Computed values

According to DFT (r2SCAN), the (111) facet of isoferroplatinum (Pt3Fe) (8.9 Å film) (remark: not the ground state; doubtful) has a net magnetic moment of 1.1 μB/atom.
At the hybrid DFT (HSE06) level, a sheet of rhombohedral Bi2 Te4 Zn1 (No. 166) (2 layers) shows a computed band gap of 0.7 eV.
At the DFT (PBE) level, rhombohedral Ag1 Co1 Si4 (No. 166) (remark: doubtful: it includes the strain energy of another functional's geometry) shows a formation energy of 0.1 eV/atom.
At the DFT (PBEsol) level, the (110) facet of B1 zirconium(III) nitride (11.2 Å film) shows a work function of 2.9 eV. In experiments on ZrN (Fm-3m), the work function is 3.9 eV.